Q: What does hybrid DFT (HSE06) give for a neutral Sn vacancy (V_{Sn}) in Ca2SnGeSe4 (P2/m) (32-atom cell)?
A: The computed widest gap near the Fermi level is 1.508 eV and the computed gap between filled and empty levels is 0.432 eV.

Q: What does HISS give for Li substituting for Zn (Li_{Zn}) in Gd2ZnO4 (C2/m) (1 in 4)?
A: The computed widest gap near the Fermi level is 2.724 eV, the computed gap between filled and empty levels is 2.712 eV, the net spin moment of the cell is 55 μB and the largest spin moment on one atom is 6.923 μB.

Q: What does hybrid DFT (HSE06) give for neutral antisite Ca on the Li sublattice (Ca_{Li}) (site 2 of 2) in Li2CaPbCl6 (R3) (30-atom cell)?
A: The computed widest gap near the Fermi level is 3.583 eV, the computed gap between filled and empty levels is 1.399 eV, the net spin moment of the cell is 1 μB and the largest spin moment on one atom is 0.360 μB.

Task: estimate the hybrid DFT (HSE06) result for a neutral Te-on-Se antisite in Zn5Se2Te3 (Imm2) (30-atom cell).
Answer: computed widest gap near the Fermi level 1.991 eV and computed gap between filled and empty levels 1.991 eV

Task: estimate the GAM result for a neutral Al vacancy (V_{Al}) in Sc3Al3WO12 (R3) (38-atom cell) (remark: doubtful).
Answer: computed widest gap near the Fermi level 1.786 eV

Q: What does evGW0@r²SCAN give for TiSi2C3 (Cm)?
A: The computed widest gap near the Fermi level is 2.510 eV and the computed gap between filled and empty levels is 2.510 eV.

Task: estimate the DFT (r2SCAN) result for Au substituting for Sn (Au_{Sn}) in SnAl4O7 (Pmn21) (1 in 4).
Answer: computed widest gap near the Fermi level 3.149 eV and computed gap between filled and empty levels 0.384 eV

Task: estimate the hybrid DFT (HSE06) result for Mo substituting for V in Ta2VO6 (P42/mnm) (1 in 4) (remark: not the ground state).
Answer: computed widest gap near the Fermi level 0.943 eV, computed gap between filled and empty levels 0.943 eV, net spin moment of the cell 11 μB and largest spin moment on one atom 2.342 μB

Q: What does PBE0 give for Pd substituting for In in delafossite AgInO2 (R-3m) (1 in 7) (remark: doubtful: the run may have ended in a false, metastable or unconverged electronic or spin state)?
A: The computed widest gap near the Fermi level is 1.595 eV and the computed gap between filled and empty levels is 0.000 eV.
In the lab, undoped AgInO2 (α, delafossite, R-3m) shows a band gap of 1.9 eV.

Task: estimate the HISS result for Bi substituting for Si (Bi_{Si}) in cubic CaSiO3 perovskite (1 in 8).
Answer: computed widest gap near the Fermi level 3.443 eV, computed gap between filled and empty levels 1.317 eV, net spin moment of the cell 1 μB and largest spin moment on one atom 0.258 μB

Q: What does HSE06+D3(BJ) give for Pb substituting for Cu (site 2 of 2) in Cu2SnCl6 (R3) (1 in 8)?
A: The computed widest gap near the Fermi level is 1.870 eV, the net spin moment of the cell is 1 μB and the largest spin moment on one atom is 0.309 μB.

Task: estimate the hybrid DFT (HSE06) result for Se substituting for S (Se_{S}) in CsRbS2 (Imm2) (4.17% Se).
Answer: computed widest gap near the Fermi level 2.736 eV and computed gap between filled and empty levels 2.736 eV